crystal	space group	functional	remark	formation enthalpy [eV/atom]
In4PN2Sb	P-4m2	HSE	-	0.17
Sc3BiSe4Cl4	Cm	rVV10	-	-1.63
MgHg3S4	P-43m	r²SCAN	doubtful: two programs disagree under PBEsol	-0.55
VNbWC3	I4mm	HSE	-	-0.30
HgHfCl6	R-3	r²SCAN	-	-1.58
HfZr2CN2	Imm2	HSE	-	-1.62
TaPt6Sn	P4/mmm	LDA	doubtful: it includes the strain energy of another functional's geometry	-0.54
Cd6S5Se	C222	GGA-PBEsol	-	-0.63